DFT results

compound; symmetry; system; functional; result
BaNi2Ge(011) surface; Pmmn, no. 59; terminated by Ba over Ni; r2SCAN meta-GGA; shift of the outer Ba atoms toward the vacuum, relative to the slab midplane -0.06 Å
Ba2CdB6O12(01-15) surface; R-3, no. 148; terminated by O over O and O; r2SCAN meta-GGA; shift of the outer O atoms toward the vacuum, relative to the slab midplane -0.31 Å
famatinite-type Cu3AsSe4(001) surface; -; terminated by a half-occupied layer of Cu over 2 Se; r2SCAN meta-GGA; shift of the outer Cu atoms toward the vacuum, relative to the slab midplane -1.14 Å
Ca6FeN5; P63/mcm; (10-12) surface, ending in Ca over N, Ca, N, Ca and N; r2SCAN meta-GGA; shift of the outer Ca atoms toward the vacuum, relative to the slab midplane -0.09 Å
VSe4(010) surface; C2/c, no. 15; terminated by Se over 2 Se; r2SCAN+rVV10; shift of the outer Se atoms toward the vacuum, relative to the slab midplane 0.01 Å
Ba2ScInS5(010) surface; Cmc2_1, no. 36; terminated by S over InS; r2SCAN+rVV10; shift of the outer S atoms toward the vacuum, relative to the slab midplane -0.03 Å
Ni2Ge; Pnma; (101) surface, ending in Ge over Ni and 2 Ni; r2SCAN meta-GGA; shift of the outer Ge atoms toward the vacuum, relative to the slab midplane -0.09 Å
Ba3InP3(101) surface; Pnma, no. 62; terminated by Ba (out of Ba2P) over BaP (out of Ba2P) and P; r2SCAN+rVV10; shift of the outer Ba atoms toward the vacuum, relative to the slab midplane 0.07 Å
Zr5CuSn3(10-10) surface; P6_3/mcm, no. 193; terminated by Sn over Zr; r2SCAN meta-GGA; shift of the outer Sn atoms toward the vacuum, relative to the slab midplane 0.03 Å
hexagonal MnPtGa(10-11) surface; -; terminated by a half-occupied layer of Mn over Ga; r2SCAN meta-GGA; shift of the outer Mn atoms toward the vacuum, relative to the slab midplane -0.26 Å
GaO; P41212; (001) surface, ending in Ga over O; r2SCAN meta-GGA; shift of the outer Ga atoms toward the vacuum, relative to the slab midplane -0.86 Å
Fe2InO4(001) surface; P2/c, no. 13; terminated by a half-occupied layer of In over O; r2SCAN meta-GGA; shift of the outer In atoms toward the vacuum, relative to the slab midplane 0.22 Å